When Sn₃SbAs₂ [P3̄m1] is calculated with r²SCAN+rVV10, the plasma frequency for light polarized along a is 7.77 eV, the Drude plasma frequency for E ∥ b is 7.77 eV, the plasma frequency ωp along c is 8.01 eV and the ωp (maximum over directions) is 8.01 eV.
When YSbTe₄ [P4mm] is calculated with DFT (r2SCAN), the plasma frequency for light polarized along a is 6.22 eV, the Drude plasma frequency for E ∥ b is 6.22 eV, the plasma frequency ωp along c is 0.14 eV and the r2SCAN plasma frequency anisotropy ωp,max − ωp,min is 6.08 eV.
We ran r²SCAN+rVV10 on MgHgCd [I4mm] and found that its plasma frequency for light polarized along a is 7.70 eV, its Drude plasma frequency for E ∥ b is 7.70 eV, its plasma frequency ωp along c is 4.81 eV and its ωp (maximum over directions) is 7.70 eV.
When Pb5InTe4 [I4/mmm] is calculated with r²SCAN+rVV10, the plasma frequency for light polarized along a is 3.84 eV, the Drude plasma frequency for E ∥ b is 3.84 eV, the plasma frequency ωp along c is 5.14 eV and the ωp (maximum over directions) is 5.14 eV.
When Rb6Ba2Pd [P-3m1] is calculated with r²SCAN+rVV10, the plasma frequency for light polarized along a is 3.45 eV, the Drude plasma frequency for E ∥ b is 3.45 eV, the plasma frequency ωp along c is 2.53 eV and the ωp (maximum over directions) is 3.45 eV.
We ran r²SCAN+rVV10 on Y₃Te₂Se₂ [C2/m] and found that its plasma frequency for light polarized along a is 2.84 eV, its Drude plasma frequency for E ∥ b is 3.32 eV, its plasma frequency ωp along c is 2.89 eV and its ωp (maximum over directions) is 3.32 eV.
When CdIn [R-3m] is calculated with r²SCAN+rVV10, the plasma frequency for light polarized along a is 9.70 eV, the Drude plasma frequency for E ∥ b is 9.70 eV, the plasma frequency ωp along c is 7.65 eV and the ωp (maximum over directions) is 9.70 eV.
We ran r²SCAN+rVV10 on TiWO₄ [Cmmm] and found that its plasma frequency for light polarized along a is 3.18 eV, its Drude plasma frequency for E ∥ b is 2.28 eV, its plasma frequency ωp along c is 2.41 eV and its ωp (maximum over directions) is 3.18 eV.
We ran r²SCAN+rVV10 on Lu₃Se₂S₂ [C2/m] and found that its plasma frequency for light polarized along a is 2.95 eV, its Drude plasma frequency for E ∥ b is 4.30 eV, its plasma frequency ωp along c is 3.14 eV and its ωp (maximum over directions) is 4.30 eV.
We ran r²SCAN+rVV10 on Sr₂PbSbO₆ [P2₁/c] and found that its plasma frequency for light polarized along a is 2.03 eV, its Drude plasma frequency for E ∥ b is 2.49 eV, its plasma frequency ωp along c is 2.19 eV and its ωp (maximum over directions) is 2.49 eV.
When Cs₂HgSbCl₆ [Fm3̄m] is calculated with r²SCAN+rVV10, the plasma frequency for light polarized along a is 2.54 eV, the Drude plasma frequency for E ∥ b is 2.54 eV, the plasma frequency ωp along c is 2.54 eV and the ωp (maximum over directions) is 2.54 eV.
We ran r²SCAN+rVV10 on NbTe₃ [Cmcm] and found that its plasma frequency for light polarized along a is 4.42 eV, its Drude plasma frequency for E ∥ b is 1.50 eV, its plasma frequency ωp along c is 2.75 eV and its ωp (maximum over directions) is 4.42 eV.
When BiSb [I4mm] is calculated with r²SCAN+rVV10, the plasma frequency for light polarized along a is 2.03 eV, the Drude plasma frequency for E ∥ b is 2.03 eV, the plasma frequency ωp along c is 0.48 eV and the ωp (maximum over directions) is 2.03 eV.
We ran r²SCAN+rVV10 on TiTa₂S₆ [P3̄1m] and found that its plasma frequency for light polarized along a is 4.66 eV, its Drude plasma frequency for E ∥ b is 4.66 eV, its plasma frequency ωp along c is 1.35 eV and its ωp (maximum over directions) is 4.66 eV.
We ran DFT (r2SCAN) on ordered TaGe₀.₂₅Si₁.₇₅ [P3₂12] and found that its plasma frequency for light polarized along a is 2.88 eV, its Drude plasma frequency for E ∥ b is 2.88 eV and its plasma frequency ωp along c is 3.88 eV.
We ran r²SCAN+rVV10 on Cu3Ti-type Cu₃Sn and found that its plasma frequency for light polarized along a is 7.74 eV, its Drude plasma frequency for E ∥ b is 7.48 eV, its plasma frequency ωp along c is 7.28 eV and its ωp (maximum over directions) is 7.74 eV.